Computed values

Crystal, Symmetry, System, Theory, Remark, Result
tetragonal HfNb3Zn4, I4/mmm, -, vdW-DF-cx, -, volume 15.9 Å³/atom
orthorhombic TlHIBr, Ima2, -, PBEsol, -, average electronic part of the relative permittivity 5.338; directionally averaged long-wavelength refractive index 2.311
Ti4Ta4SiGe3, Amm2, +1.2% biaxial strain in the (100) plane, PBEsol, -, electronic density of states near the Fermi level (within about 0.4 eV) 0.624 states/eV per atom; strain energy per atom 5.623 meV per atom; mean in-plane stress σ_∥ (positive = tensile) 4.392 GPa
AgLa2, P4/mmm, -, PBEsol, -, formation energy from the elements -0.14 eV atom⁻¹
monoclinic SrGeV2O8, C2/m, -, CHGNet 0.3.0 (machine-learned potential), -, volume 14.6 Å³/atom
orthorhombic K2PtS2, Immm, under biaxial strain of +2% in the (010) plane, r2SCAN, -, distance from K to its farthest first-shell neighbor 4.106 Å; lattice strain Δd/d_0 of the (010) planes -1.385 %
RbNaAg2Te2, P-3m1, -, MACE-MPA-0 (machine-learned potential), -, G_VRH 12.88 GPa; E_VRH 32.85 GPa; elastic constant C11 63.00 GPa; elastic constant C12 27.56 GPa; elastic constant C13 13.20 GPa; elastic constant C33 22.09 GPa
trigonal Pb2HgZnS4, P3m1, -, MACE-MPA-0 (machine-learned potential), -, formation energy from the elements -0.37 eV atom⁻¹
orthorhombic Sr2CdSb2, Cmc21, -0.5% axial strain in the [001] direction, HSE06, without LO-TO splitting, highest Γ-point phonon frequency 153 cm^-1
monoclinic ZrIr2SSe5, Cm, at 1.5 GPa, SCAN, -, electronic density of states near the Fermi level (within about 0.2 eV) 0.470 states/eV per atom
tetragonal Ca5Ga, P4/mmm, -, r2SCAN, -, ρ(300 K) 19.3 micro-ohm cm
anatase TiO2, I41/amd, -0.8% uniaxial strain along [001], r2SCAN, -, mean ε_trans 0.233 %
tetragonal Ta2VNi, P4/mmm, -, HSE06, without LO-TO splitting, highest Γ-point phonon frequency 283 cm^-1
tetragonal La2NiGa, P4/mmm, -, HSE06, -, Θ_D (elastic) 185.0 K
tetragonal La2MnZnN, P4/mmm, -, LAK, doubtful: it includes the strain energy of another functional's geometry, formation energy from the elements -0.73 eV atom⁻¹
Zr4NiPd, I422, -, PBEsol, -, calculated electronic band gap 0.00 eV